W2MoTaS8 (No. 156)
functional: SCAN
remark: doubtful: it includes the strain energy of another functional's geometry
ΔHf: -0.9 eV per atom

B5P3Sb2 (R3m)
functional: SCAN
ΔHf: 0.0 eV per atom

HfSi5C6 (No. 156)
functional: SCAN
remark: doubtful: it includes the strain energy of another functional's geometry
ΔHf: -0.2 eV per atom

HfZr2S6 (No. 164)
functional: PBEsol
ΔHf: -1.4 eV per atom

Nb2TaCN2 (No. 156)
functional: RPBE
remark: doubtful: it includes the strain energy of another functional's geometry
ΔHf: -0.7 eV per atom

HfWO4 (No. 4)
functional: TPSS
remark: doubtful: it includes the strain energy of another functional's geometry
ΔHf: -2.5 eV per atom

LuScGaN3 (No. 107)
functional: PBEsol
remark: doubtful
ΔHf: -1.4 eV per atom

dicesium selenide (No. 194)
functional: LAK
remark: doubtful: it includes the strain energy of another functional's geometry
ΔHf: -1.2 eV per atom

RbKAl2H8 (Cmmm)
functional: r2SCAN+rVV10
ΔHf: -0.3 eV per atom

Al2BN3 (No. 186)
functional: PBE
remark: doubtful: it includes the strain energy of another functional's geometry
ΔHf: -1.0 eV per atom

VTaSi4 (No. 12)
functional: SevenNet-0 (machine-learned potential)
ΔHf: -0.4 eV per atom

InB3N4 (Pmm2)
functional: rev-vdW-DF2
ΔHf: -0.2 eV per atom